[DFT (LDA)] ZrSiO4 (zirconium orthosilicate) [No. 119]: hole mass (harmonic mean over directions) = 6.915 m_e
[DFT-PBEsol] ZnSnBr6, two-dimensional structure, isotropic in-plane strain of +4% (remark: doubtful): hole mass (harmonic mean over directions) = 7.486 m_e
[vdW-DF-cx] PbSrHfSnO6 [No. 47], pressurized to 3 GPa (remark: doubtful): hole mass (harmonic mean over directions) = 1.562 m_e
[DFT-PBE] ScN (scandium mononitride) [No. 216], keeping the GaN lattice (remark: doubtful): hole mass (harmonic mean over directions) = 1.370 m_e
[DFT (LDA)] TiZr2SiO8 [I-4]: hole mass (harmonic mean over directions) = 2.250 m_e
[DFT-PBEsol] BaSrZr2O6 [R3m] (remark: doubtful): hole mass (harmonic mean over directions) = 1.330 m_e
[DFT-PBEsol] Hf2Zr2SnS10 [No. 164], under biaxial strain of -0.75% in the (0001) plane: hole mass (harmonic mean over directions) = 0.679 m_e
[DFT (LDA)] ZnGeO2 [No. 99] (remark: doubtful): hole mass (harmonic mean over directions) = 0.872 m_e
[DFT-PBE] HfZrN2Br2, two-dimensional structure, in-plane uniaxial ε = +1.5%, ⊥ shortest lattice translation: hole mass (harmonic mean over directions) = 1.522 m_e
[DFT (LDA)] ordered In0.5Ga0.5S [No. 186], under biaxial strain of +3% in the (0001) plane: hole mass (harmonic mean over directions) = 0.193 m_e
[RPBE] ScIn2AlO6 [No. 146], under uniaxial strain of +2% in the [0001] direction, other dimensions fixed (remark: doubtful): hole mass (harmonic mean over directions) = 2.225 m_e
[DFT-PBEsol] ordered Hf0.4Zr0.6O2 [No. 139], under biaxial strain of +1% in the (001) plane: hole mass (harmonic mean over directions) = 0.698 m_e, energy relative to the unstrained cell = 3.873 meV/atom, mean in-plane stress, positive in tension = 6.125 GPa
[DFT-PBEsol] NaLuHf2O6 [No. 25] (remark: doubtful): hole mass (harmonic mean over directions) = 1.605 m_e
[GLLB-SC] InGaSe2 [P-6m2], -1.6% biaxial strain in the (0001) plane: hole mass (harmonic mean over directions) = 0.361 m_e
[DFT-PBE] Sn2ZrPbO6 [No. 225]: hole mass (harmonic mean over directions) = 0.474 m_e
[DFT-PBEsol] ordered ZnS0.8Se0.2 [No. 160]: hole mass (harmonic mean over directions) = 0.375 m_e
[DFT-r2SCAN] Rb6ClBr5 [No. 12] (remark: doubtful): hole mass (harmonic mean over directions) = 1.252 m_e
[DFT-PBE] theta-aluminium oxide, ε_[001] = -1%, uniaxial: hole mass (harmonic mean over directions) = 3.917 m_e, energy relative to the unstrained cell = 0.840 meV/atom, uniaxial stress, positive in tension = -2.745 GPa
[DFT-PBE] LiFeP2O7 (lithium iron(III) diphosphate) [No. 4], ε_[001] = -3%, uniaxial (remark: not the ground state; doubtful): hole mass (harmonic mean over directions) = 1.676 m_e
[DFT-PBE] HfSSe, two-dimensional structure: hole mass (harmonic mean over directions) = 0.210 m_e
[DFT-PBEsol] ZrPI, two-dimensional structure, isotropic in-plane strain of +2%: hole mass (harmonic mean over directions) = 0.355 m_e, energy relative to the unstrained cell = 6.783 meV/atom, mean in-plane stress, positive in tension = 1.254 N/m
[GLLB-SC] Tl2As2SnS6 [No. 147], (0001) in-plane biaxial strain of +2.4%, no out-of-plane cell relaxation: hole mass (harmonic mean over directions) = 0.883 m_e
[DFT-PBEsol] HfGe2Si3N8 [Cm], +2.4% uniaxial strain along [001], other dimensions held (remark: doubtful): hole mass (harmonic mean over directions) = 0.836 m_e
[DFT-PBEsol] YSc3Ga3N7 [No. 160]: hole mass (harmonic mean over directions) = 0.570 m_e
[DFT-PBEsol] In3P2As [No. 25], under biaxial strain of -1% in the (001) plane (remark: doubtful: the gap is so narrow that the bands may be inverted): hole mass (harmonic mean over directions) = 0.053 m_e
[DFT (LDA)] ordered Cd0.5Zn0.5S [No. 8], under uniaxial strain of +1% in the [001] direction, other dimensions fixed: hole mass (harmonic mean over directions) = 0.326 m_e, energy relative to the unstrained cell = 0.806 meV/atom, uniaxial stress, positive in tension = 1.193 GPa
[DFT-PBE] Li2TaNbO6 [No. 5], ε_[010] = +1%, uniaxial: hole mass (harmonic mean over directions) = 1.474 m_e
[DFT-PBEsol] SrPb2Zr2Nb2O12 [No. 166]: hole mass (harmonic mean over directions) = 1.537 m_e
[DFT (LDA)] Mg6S5Se [P3m1], +2% biaxial strain in the (10-10) plane: hole mass (harmonic mean over directions) = 0.609 m_e
[DFT-PBEsol] ScAlO3 (scandium orthoaluminate) [No. 140] (remark: doubtful): hole mass (harmonic mean over directions) = 1.098 m_e
[DFT-PBE] Cd2ZnF6 [No. 71] (remark: doubtful): hole mass (harmonic mean over directions) = 3.342 m_e
[DFT (LDA)] Al4PAsSb2 [No. 40]: hole mass (harmonic mean over directions) = 0.232 m_e